Computed values

Compound, Symmetry, Method, Remark, B/G, Longitudinal speed of sound [km/s], Transverse acoustic velocity [km/s], vm [km/s], Debye temperature TD [K], Glass limit of κ_lat [W/(m K)]
trigonal MgRh₂Zn₃Si₂, "P3m1, #156", r²SCAN, "metallic, and in good metals electrons carry most of the heat", 1.95, 5.81, 3.20, 3.57, 432, 1.1
tetragonal La₂NbRh₄As₃, "P-4m2, #115", r²SCAN, "metallic, and in good metals electrons carry most of the heat", 2.53, 5.04, 2.56, 2.87, 322, 0.80
monoclinic Ca₂LaMoO₆, "P2₁/c, #14", r2SCAN+U, -, 2.37, 6.50, 3.38, 3.78, 470, 1.3
Ni12SiB5, Immm, r²SCAN, "metallic, and in good metals electrons carry most of the heat", 2.59, 6.86, 3.46, 3.88, 555, 1.8
CsCo2P2, I4/mmm, r²SCAN, "metallic, and in good metals electrons carry most of the heat", 1.38, 4.82, 2.93, 3.23, 357, 0.82
tetragonal BaLaAu, "I4mm, #107", r²SCAN, "metallic, and in good metals electrons carry most of the heat", 2.44, 2.59, 1.33, 1.49, 133, 0.26
W3MoTe6Se2, P-6m2, r2SCAN+rVV10, -, 1.29, 3.12, 1.93, 2.13, 219, 0.46
SrCaMg2Ag4, R-3m, r²SCAN, "metallic, and in good metals electrons carry most of the heat", 2.09, 3.42, 1.85, 2.07, 211, 0.47
Ba2Mn(HPO4)2(H2PO4)2, P21/c, r2SCAN+U, -, 2.25, 5.19, 2.74, 3.07, 406, 1.2
tetragonal Sc₂Hf₂Sn₂N, "I4/mmm, #139", r²SCAN, "metallic, and in good metals electrons carry most of the heat", 2.32, 4.55, 2.38, 2.66, 290, 0.69
monoclinic C₁₂H₁₄CoF₂N₂O₈, "C2/m, #12", r2SCAN+rVV10, -, 2.96, 4.20, 2.03, 2.28, 325, 1.1
Ti4VSi3, I4/mcm, r²SCAN, "metallic, and in good metals electrons carry most of the heat", 1.72, 7.88, 4.51, 5.01, 609, 1.6